Computed values

Task: estimate the r2SCAN result for PdCu2Zn3 (P4/mmm).
Answer: bare intraband plasma frequency ħω_p 8.15 eV, lowest principal unscreened plasma frequency 7.58 eV, lowest plasmon excitation energy 13.07 eV, localized surface plasmon resonance quality factor −ε_1/ε_2 at 633 nm 3.0, solar absorptance of an opaque sample 20 % and light transmittance τ_v of a 10 nm layer 49 %